Simulation summary

[r²SCAN] MgPtSn in F-43m: ratio of the second-greatest to the greatest of the three principal plasma energies = 1, mean ε2 of the transitions between bands from 800 to 2500 nm = 21.0, mean absorption of a small sphere in water from 700 to 1350 nm = 2.1 μm² per μm³, mean absorption of a small sphere in water from 400 to 700 nm = 42.2 μm² per μm³
[r²SCAN] P2ThY in R-3m: ratio of the second-greatest to the greatest of the three principal plasma energies = 0.93